{"compound": "Ge2BiSbSe5", "space_group": "R3m, #160", "method": "LDA", "remark": "without LO-TO splitting", "highest Γ-point phonon frequency [cm-1]": 218}